formula, system, method, remark, result
amorphous InGaZnO4, "Ga atom (bonded to 4 O; 3.13 Å from the defect) at an O vacancy holding one H (charge -1; as H on metal; the missing O was bonded to 2 In, 1 Ga and 1 Zn; nearest metals Zn at 1.6 Å, Ga at 2.2 Å, In at 2.4 Å, Ga at 3.1 Å and In at 3.3 Å)", LAK on r2SCAN geometries, "such values missed their lab check; a learned potential made the glass; metals trap two of the electrons, and in HSE06 such forms are almost never as stable as charge +1", quadrupole interaction constant C_Q of the ⁷¹Ga nucleus 18.7 MHz
amorphous indium gallium zinc oxide with an atomic ratio of In:Ga:Zn = 2:1:2, "Ga atom (bonded to 4 O; 3.34 Å from the defect) at an O vacancy holding one H (charge +1; as H on metal; the missing O was bonded to 3 In; nearest metals In at 2.1 Å, In at 2.1 Å, In at 2.6 Å, In at 3.3 Å and Zn at 3.5 Å)", LAK on r2SCAN geometries, such values missed their lab check; a learned potential made the glass, quadrupole interaction constant C_Q of the ⁷¹Ga nucleus -18.7 MHz
amorphous In-Ga-Zn oxide (In:Ga:Zn = 1:2:1), "Ga atom (bonded to 4 O; 3.72 Å from the defect) at an O vacancy holding one H (charge +1; as H on metal; the missing O was bonded to 1 In, 1 Ga and 1 Zn; nearest metals Ga at 1.7 Å, Zn at 1.9 Å, In at 2.9 Å, Zn at 3.5 Å and Ga at 3.5 Å)", HSE06 on r2SCAN geometries, such values missed their lab check; a learned potential made the glass; includes a lasting rearrangement of the glass, quadrupole interaction constant C_Q of the ⁷¹Ga nucleus -14.3 MHz
amorphous Ga-Zn-O with Ga:Zn = 5:1, "Ga atom (bonded to 4 O; to 5 O without the defect; 3.94 Å from the defect) at an O vacancy (charge 0; the missing O was bonded to 2 Ga and 2 Zn; nearest metals Zn at 1.6 Å, Ga at 1.6 Å, Zn at 2.2 Å, Ga at 2.3 Å and Ga at 3.2 Å)", LAK on r2SCAN geometries, such values missed their lab check; a learned potential made the glass, quadrupole interaction constant C_Q of the ⁷¹Ga nucleus 20.1 MHz
amorphous indium gallium zinc oxide with an atomic ratio of In:Ga:Zn = 1:1:4, "Ga atom (bonded to 4 O; 3.51 Å from the defect) at interstitial H (charge +1; as a hydroxyl; nearest metals Zn at 2.3 Å, Ga at 2.4 Å, Ga at 2.7 Å, Zn at 2.8 Å and Zn at 3.2 Å)", LAK on r2SCAN geometries, such values missed their lab check; a learned potential made the glass; includes a lasting rearrangement of the glass, quadrupole interaction constant C_Q of the ⁷¹Ga nucleus -13.6 MHz
amorphous indium gallium zinc oxide with an atomic ratio of In:Ga:Zn = 1:4:1, "Ga atom (bonded to 5 O at 1.87 to 2.04 Å) (the higher in coupling of 2 such), sample 1, generated by quenching, no defect introduced", r2SCAN with semicore states, such values missed their lab check; a learned potential made the glass, quadrupole interaction constant C_Q of the ⁷¹Ga nucleus 21.9 MHz
amorphous indium gallium zinc oxide with an atomic ratio of In:Ga:Zn = 4:2:3, "Ga atom (bonded to 5 O; 3.36 Å from the defect) at an O vacancy holding one H (charge -1; as H on metal; the missing O was bonded to 3 In and 1 Zn; nearest metals In at 2.2 Å, In at 2.2 Å, Zn at 2.3 Å, In at 2.3 Å and Ga at 3.2 Å)", LAK on r2SCAN geometries, "such values missed their lab check; a learned potential made the glass; it may ionize in a larger cell; metals trap two of the electrons, and in HSE06 such forms are almost never as stable as charge +1", quadrupole interaction constant C_Q of the ⁷¹Ga nucleus 11.2 MHz
amorphous indium gallium zinc oxide with an atomic ratio of In:Ga:Zn = 1:3:2, "Ga atom (bonded to 4 O at 1.83 to 1.90 Å) (the higher in coupling of 2 such), sample 1, generated by quenching, no defect introduced", LAK on r2SCAN geometries, such values missed their lab check; a learned potential made the glass, quadrupole interaction constant C_Q of the ⁷¹Ga nucleus 14.3 MHz
amorphous indium gallium zinc oxide with an atomic ratio of In:Ga:Zn = 2:2:1, "Ga atom (bonded to 5 O at 1.83 to 2.19 Å), sample 4, generated by quenching, no defect introduced", HSE06 on r2SCAN geometries, "such values missed their lab check; a learned potential made the glass; the sign means little, as η is near 1", quadrupole interaction constant C_Q of the ⁷¹Ga nucleus -12.2 MHz
amorphous In-Ga-O with In:Ga = 1:5, "Ga atom (bonded to 4 O; to 5 O without the defect; 2.53 Å from the defect) at an O vacancy (charge 0; the missing O was bonded to 2 In and 2 Ga; nearest metals In at 2.0 Å, In at 2.0 Å, Ga at 2.1 Å, Ga at 2.5 Å and Ga at 3.1 Å)", HSE06 on r2SCAN geometries, such values missed their lab check; a learned potential made the glass, quadrupole interaction constant C_Q of the ⁷¹Ga nucleus 25.6 MHz
amorphous indium gallium zinc oxide with an atomic ratio of In:Ga:Zn = 2:1:1, "Ga atom (bonded to 4 O; 2.72 Å from the defect) at an O vacancy holding one H (charge +1; as H on metal; the missing O was bonded to 2 Ga and 1 Zn; nearest metals Ga at 1.8 Å, Zn at 1.9 Å, Ga at 2.6 Å, Ga at 2.7 Å and Ga at 3.7 Å)", r2SCAN meta-GGA, such values missed their lab check; a learned potential made the glass, quadrupole interaction constant C_Q of the ⁷¹Ga nucleus -16.5 MHz; ηQ 0.78
amorphous indium gallium zinc oxide with an atomic ratio of In:Ga:Zn = 3:1:2, "Ga atom (bonded to 4 O at 1.82 to 1.91 Å), sample 1, generated by quenching, no defect introduced", HSE06 on r2SCAN geometries, such values missed their lab check; a learned potential made the glass, quadrupole interaction constant C_Q of the ⁷¹Ga nucleus 13.1 MHz
amorphous Ga2O3, "Ga atom (bonded to 5 O at 1.85 to 2.13 Å), sample 2, generated by quenching, no defect introduced", r2SCAN with semicore states, such values missed their lab check; a learned potential made the glass, quadrupole interaction constant C_Q of the ⁷¹Ga nucleus -19.1 MHz
amorphous In-Ga-Zn oxide (In:Ga:Zn = 2:3:1), "Ga atom (bonded to 6 O at 1.90 to 2.12 Å), defect-free, quenched sample 2", r2SCAN meta-GGA, such values missed their lab check; a learned potential made the glass, quadrupole interaction constant C_Q of the ⁷¹Ga nucleus 10.3 MHz; ηQ 0.78
amorphous indium gallium zinc oxide with an atomic ratio of In:Ga:Zn = 1:3:6, "Ga atom (bonded to 4 O; 3.98 Å from the defect) at an O vacancy holding one H (charge +1; as H on metal; the missing O was bonded to 1 Ga and 3 Zn; nearest metals Zn at 1.7 Å, Zn at 1.9 Å, Zn at 2.2 Å, Ga at 2.9 Å and Zn at 2.9 Å)", HSE06 on r2SCAN geometries, such values missed their lab check; a learned potential made the glass, quadrupole interaction constant C_Q of the ⁷¹Ga nucleus -18.9 MHz
amorphous indium gallium zinc oxide with an atomic ratio of In:Ga:Zn = 5:1:3, "Ga atom (bonded to 5 O; 2.99 Å from the defect) at interstitial H (charge +1; as a hydroxyl; nearest metals Zn at 2.6 Å, In at 2.8 Å, Zn at 2.8 Å, In at 2.9 Å and Ga at 3.0 Å)", HSE06 on r2SCAN geometries, such values missed their lab check; a learned potential made the glass; includes a lasting rearrangement of the glass, quadrupole interaction constant C_Q of the ⁷¹Ga nucleus 16.6 MHz
amorphous In-Ga-O with In:Ga = 1:1, "Ga atom (neighbours O at 1.84, 1.85 and 1.85 Å; H at 1.61 Å; nearest metal Ga at 3.02 Å; 1.61 Å from the defect) at an O vacancy holding two H (charge 0; as two H on metals; the missing O was bonded to 2 In and 1 Ga; nearest metals Ga at 1.9 Å, In at 2.1 Å, In at 2.2 Å, Ga at 3.6 Å and In at 3.7 Å)", r2SCAN meta-GGA, such values missed their lab check; a learned potential made the glass, quadrupole interaction constant C_Q of the ⁷¹Ga nucleus 12.5 MHz; ηQ 0.46